Crystal	Symmetry	Case	Functional	Result
In4SbAs3	P3m1	+1.6% biaxial strain in the (0001) plane, other dimensions held	GGA-PBEsol	energy relative to the unstrained cell 5.428 meV/atom; mean in-plane stress, positive in tension 1.783 GPa
Cd$_6$S$_3$SeTe$_2$	P3m1, No. 156	+1.5% [11$\bar{2}$0] uniaxial strain, lateral dimensions fixed	PET-OMAD-S (machine-learned potential)	energy relative to the unstrained cell 1.346 meV/atom; uniaxial stress, positive in tension 1.020 GPa
HgZn3Se2Te2	Pmm2	+1% biaxial strain in the (001) plane	Stillinger-Weber (force field)	energy relative to the unstrained cell 1.273 meV/atom; mean in-plane stress, positive in tension 0.753 GPa
ordered Si$_{0.5}$Ge$_{0.5}$	Pnma, No. 62	uniaxial strain ∥ [010]: +2%	GFN1-xTB (tight binding)	energy relative to the unstrained cell 3.035 meV/atom; uniaxial stress, positive in tension 2.106 GPa